Simulation summary

| Crystal | Space group | Case | Method | q_Bader(Mn) [e] | Mn site moment, m(Mn) [Bohr magnetons] | Defect relaxation volume [Å3] | Nearest Mn–N separation [angstrom] |
|---|---|---|---|---|---|---|---|
| trigonal NNb₂ | P3̄1m | Mn replacing Nb (Mn_Nb) | r2SCAN meta-GGA | 0.61 | 3.59 | -2.2 | 2.18 |